Task: estimate the binary-encounter-Bethe (BEB) theory on Hartree-Fock orbitals with an ωB97M-V threshold result for gaseous AlCl(NEt2) (name: chloro(diethylamido)aluminium) (remark: not checked against measurements).
Answer: peak value of the total electron ionisation cross-section Q$_{ion}$ 18.8 Å² and electron energy at the ionization cross section maximum 71 eV